DFT results

At the MACE-MPA-0+D3(BJ) (machine-learned potential) level, rock-salt YN (+1.6% biaxial (110) strain at constant perpendicular cell length) shows a lowest optical phonon at the zone centre (negative if imaginary) of 171.5 cm⁻¹.
According to GGA-PBEsol, Rb1 S2 Y1 [R3̄m, no. 166] has a lowest optical phonon at the zone centre (negative if imaginary) of 78.07 cm⁻¹, a mean electronic relative permittivity of 5.021, a long-wavelength refractive index (mean over directions) of 2.241 and a birefringence (extraordinary less ordinary index) of -0.247.
At the MACE-MPA-0 (machine-learned potential) level, C15 CaIr₂ shows a lowest optical phonon at the zone centre (negative if imaginary) of 53.28 cm⁻¹.
According to MACE-MPA-0 (machine-learned potential), Au2 Ga2 Pb1 [P6₃/mmc, no. 194] has a lowest optical phonon at the zone centre (negative if imaginary) of 22.36 cm⁻¹.